With r²SCAN+rVV10, we obtain for a C atom (bonded to 3 H and C; C-C 1.50 Å; one of 2 alike) of gaseous (2,4-dimethylpentadienyl)(ethylcyclopentadienyl)ruthenium (Ru(EtCp)(dmpd)) (free molecule) a bond length C-H of 1.09 Å.
Calculations on a C atom (in C2H4O; bonded to H, O and C, and to N of the surface) of reacted MeCHO (turned into C2H6NO (with NH2 from the slab, on Si)) on amorphous Si2N2O with 1.7 NH2, 3.4 OH and 3.4 NH per nm² (θ = 0.85 nm⁻²) with r²SCAN+rVV10 (remark: one small patch, and a learned potential made the glass; the surface is metastable, as it has a lower form; other products may be lower) yield a bond length C-H of 1.10 Å, a bond length C-O of 1.42 Å, a bond length C-C of 1.51 Å, a bond length C-N (to the surface) of 1.45 Å and a height above the adsorbate-free surface's top heavy atom of 0.3 Å.
With r²SCAN+rVV10, we obtain for a C atom (bonded to H and 2 C; the 3rd highest in binding energy of 3 such; one of 2 alike) of gaseous ethylbenzene (PhEt) (free molecule) a bond length C-H of 1.09 Å and a bond length C-C of 1.39 Å.
Calculations on a C atom (in a molecule with no bond to the surface; bonded to 3 H and C) of intact adsorbed acetic acid on amorphous SiO₂ with a surface OH density of 4.1 nm⁻² (θ = 0.69 nm⁻²) with r²SCAN+rVV10 (remark: one small patch, and a learned potential made the glass; the surface is metastable, as it has a lower form) yield a bond length C-H of 1.09 Å, a bond length C-C of 1.49 Å and a height above the adsorbate-free surface's top heavy atom of -0.7 Å.